Crystal & Space group & Method & Remark & Enthalpy of formation [eV/atom] \\
\hline
YAlGa2N4 & I-4 & PET-OMat-S+D3(BJ) (machine-learned potential) & - & -0.99 \\
SnMnH$_{3}$ & Cmcm, orthorhombic & PET-OMat-S (machine-learned potential) & doubtful: it includes the strain energy of another functional's geometry & 0.19 \\